- m-hafnia, aluminum-for-hafnium substitution, charge state -1, free-carrier scattering neglected, defect concentration 1 × 10²⁰ cm⁻³, directionally averaged: PBEsol (partly with r²SCAN force constants) + T-matrix and Boltzmann transport (remark: the same calculation in r2SCAN missed its lab check on dopants that give free carriers; the defect's scattering is probably a little low; the host's anharmonic force constants fit less well than usual) reduction in lattice thermal conductivity at 300 K 15 %, additional thermal resistivity at 300 K 13 m K/kW
- CH3CHCHC adsorbed on Si-terminated TiSi(210) (axes b < c < a): r²SCAN+rVV10//rev-vdW-DF2 (remark: the same calculation in rev-vdW-DF2 missed its lab check) E_f (vs. CH4(g), H2(g)) 3.95 eV
- amorphous InGaZnO4 of low density (5.24 g/cm³), O atom (neighbours Ga at 1.83 Å (which has 4 O), In at 2.09 Å (5 O), In at 2.19 Å (5 O)), defect-free, quenched sample 4, 1 eV broadening, energy scale calibrated to ZnO's measured peak: r²SCAN with half a core hole (remark: not checked against measurements; a learned potential made the glass) O K-edge σ_abs at peak 1 of 5 1.06 Mb, cross section at the 2nd of 5 maxima in the O K-edge NEXAFS 0.94 Mb, absolute height of the 3rd of 5 oxygen K-edge absorption peaks 0.66 Mb, absolute height of the 4th of 5 oxygen K-edge XAS peaks 0.62 Mb, absolute height of the 5th of 5 oxygen K-edge XAS peaks 0.49 Mb
- Bi-doped Ge (Fd-3m, 3.12 at.% substitutional Bi, 1.4×10²¹ cm⁻³), neutral dopants in a periodic supercell, undoped r2SCAN lattice parameters, without SOC, CBM taken at L: LAK on r²SCAN geometries (remark: not checked against measurements) Fermi energy measured from the bottom of the conduction band for rigid filling of the undoped host bands with as many electrons 0.487 eV, rigid-band DOS at EF of the host at the same n-type carrier concentration 7.5e+21 per eV per cm³
- clean Si(100)-p(2×2) with buckled dimers, Si atom (in C6H15O3Si; bonded to H and 3 O) of reacted Si(OEt)4 (split into C6H15O3Si (on Si) and C2H5O (on Si)), areal coverage of 0.85 per square nanometer: HSE06 ΔSCF on r²SCAN+rVV10 geometries (remark: its lab check passed, but had no case like this; other products may be lower) Si 2p3/2 BE (vs. E_vac of the adsorbate-free surface, one-point calibration to experiment) 108.21 eV, Si 2p3/2 relative binding energy (substrate line set to zero) 3.92 eV
- Cu2O(100) with 5.6 bridging OH per nm² (a model of copper's native oxide), carrying the product of Mo(CO)6 → Mo(CO)5* + CO, reaction Mo(CO)5* + H2 → Mo(CO)5(H2) (which leaves the surface), 1.43 nm² supercell, gas pressure 10 Pa: transition-state theory on optB88-vdW//r²SCAN+rVV10 (remark: not checked against measurements; a structure isn't fully relaxed; an upper limit; the final products' energy is unknown) log10 of the net turnover frequency in s⁻¹ at 150 °C, neglecting competing reactions -4.8, log10 of the net turnover frequency in s⁻¹ at 250 °C, neglecting competing reactions -3.2, log10 of the net turnover frequency in s⁻¹ at 350 °C, neglecting competing reactions -2.0, log10 of the net turnover frequency in s⁻¹ at 450 °C, neglecting competing reactions -1.2
- (allyl)(cyclopentadienyl)palladium adsorbed on bare Cu(111), intact molecule, surface coverage 1.14 nm^-2: r²SCAN+rVV10 (remark: this method missed its lab check; partly dissociated, with a bond stretched by over 18%) electronic adsorption energy ΔE_ads, exothermic negative -1.53 eV
- TiSi2 (titanium disilicide) (Fddd), argon-for-silicon substitution, a shortest, b intermediate, c longest: RPBE (remark: not checked against measurements) relative formation energy of Ar (most stable site = 0) under extreme Ti-rich conditions, at which a native defect forms at no energy cost 0.00 eV, relative formation energy of Ar (most stable site = 0) under extreme Si-rich conditions, at which a native defect forms at no energy cost 1.27 eV, formation energy relative to the most stable Ar site, at the midpoint of the chemical potential range 0.00 eV